Calculated properties

Compound	Symmetry	Method	Imaginary dielectric function ε2 (interband only) at 0.5 eV	Imaginary dielectric function ε2 (interband only) at 0.75 eV	Imaginary dielectric function ε2 (interband only) at 1 eV	Imaginary dielectric function ε2 (interband only) at 1.25 eV	Imaginary dielectric function ε2 (interband only) at 1.5 eV	Imaginary dielectric function ε2 (interband only) at 2 eV
hexagonal Ti3Nb3GeSi2	No. 189	DFT-r2SCAN	69	41	36	28	35	29